First-principles data

formula & space group & system & theory & remark & result \\
\hline
rutile TiO2 & P42/mnm & Cu on Ti's site & r²SCAN & this charge state isn't settled & Bader charge of the Cu atom (defect charge +1) 1.49 e \\
HZO & #65 & substitutional Cu on the Hf site & r²SCAN & this charge state isn't settled & Bader charge of the Cu atom (defect charge +3) 1.49 e; Bader charge of the Cu atom (defect charge +2) 1.49 e \\